{"formula": "alpha-CaF2", "case": "+3.38% shear strain between [110] and [001]", "xc": "DD-r2SCANH", "calculated smallest direct gap [eV]": 13.01, "experiment": "unstrained CaF2 (fluorite, Fm-3m): smallest direct gap = 11.7 eV (single crystal, Γ15-Γ1 interband transition, above exciton peak, reflection spectra)"}
{"formula": "Cu2Nb", "sg": "Immm", "case": "on the lattice of NbPd2", "xc": "PET-MAD-S 1.6 (machine-learned potential)", "lowest optical phonon frequency at Γ (imaginary shown as negative) [cm⁻¹]": 121.0}
{"formula": "KGaTe2", "sg": "I4/mcm", "xc": "SCAN", "remark": "doubtful: it includes the strain energy of another functional's geometry", "ΔEf [eV/atom]": -0.78}
{"formula": "In4Al2AsPSb4", "sg": "C2", "xc": "PBEsol", "lowest optical phonon frequency at Γ (imaginary shown as negative) [cm⁻¹]": 36.98}
{"formula": "Y2CuAgSn", "sg": "Amm2", "case": "at 6 GPa", "xc": "PBEsol", "average DOS within approximately ±0.2 eV of the Fermi level [states/eV per atom]": 0.696}
{"formula": "stannite-type SnHgCu2Te4", "case": "+0.75% shear strain between [110] and [001]", "xc": "PBEsol", "remark": "without LO-TO splitting", "highest-frequency Γ mode without LO–TO splitting [cm⁻¹]": 184}
{"formula": "AlKSi", "sg": "P63/mmc", "xc": "PBEsol", "bulk elastic modulus [GPa]": 34}
{"formula": "ordered Sn0.4Si0.6", "sg": "Imm2", "case": "at 6 GPa", "xc": "HSE06", "average DOS within approximately ±0.2 eV of the Fermi level [states/eV per atom]": 0.029}